First-principles data

Task: estimate the r2SCAN on HSE06 geometries result for Al incorporated on the La sublattice paired with N incorporated on the O sublattice in hexagonal La₂O₃ (space group P-3m1) (charge 0, spin 1/2, on the O site with 6 La at a mean 2.73 Å, about Cs symmetry, nucleus: La with 6 O at 2.39 to 2.74 Å and 1 N at 2.43 Å, 2.43 Å from the atom with the most spin) (remark: this charge is never the stable one; the isotropic part lacks core polarization).
Answer: isotropic ¹³⁹La hyperfine coupling a 290 MHz and axial ¹³⁹La hyperfine coupling b (A∥ = a + 2b) 63.1 MHz

Q: What does hybrid DFT (HSE06) give for La on Hf's site next to La on Hf's site in HfO2 (space group Pca21) (charge -1, spin 1/2, about C1 symmetry, nucleus: La with 8 O at 2.22 to 3.01 Å, part of the defect, 6.37 Å from the atom with the most spin) (remark: this charge is never the stable one; the defect's images may have set the spin's place; the electron may be partly the host's own; the isotropic part lacks core polarization)?
A: The isotropic ¹³⁹La hyperfine coupling a is -0.65 MHz and the axial ¹³⁹La hyperfine coupling b (A∥ = a + 2b) is 0.15 MHz.